First-principles data

PET-OMat-S (machine-learned potential) run on hexagonal Sc₃CuZn₃Si₂ [P-62m], (10-10) facet, thickness t = 5.5 Å finished: specific surface energy = 1.54 J m-2
r2SCAN run on B4PAs2Sb [Pmm2], neutral B vacancy (next to 2 As and 2 P), 64-atom cell finished: computed largest spacing between adjacent energy levels near the Fermi level = 0.567 eV, computed highest occupied to lowest unoccupied eigenvalue gap = 0.000 eV
MS0 run on trigonal YScAlN₃ [P3m1], zinc at the aluminum position (site 1 of 2), substituted fraction x = 1/8 finished: maximum local spin moment = 0.083 μ_B
PBEsol run on orthorhombic BaSrSnO₄ [Cmc2₁] finished: ρ = 6.217 g/cm^3, average nearest-neighbour interatomic distance = 2.186 Å, lattice parameter a = 5.803 Å, unit cell dimension b = 12.83 Å, lattice parameter c = 5.849 Å, mean interatomic distance between strontium and its 8 nearest neighbouring atoms = 2.750 Å